DFT results

BaMn2P2 (#139); r2SCAN, with HSE06's ε∞; highest zone-centre vibrational frequency including the LO shift 334 cm-1
gadolinium tantalate (#15); r2SCAN, with HSE06's ε∞; highest zone-centre vibrational frequency including the LO shift 828 cm-1
Ba8Sr8Ca7GdMo8O47N (#1); r2SCAN, with HSE06's ε∞; highest zone-centre vibrational frequency including the LO shift 952 cm-1
gadolinium aluminate perovskite (#62); r2SCAN, with HSE06's ε∞; highest zone-centre vibrational frequency including the LO shift 754 cm-1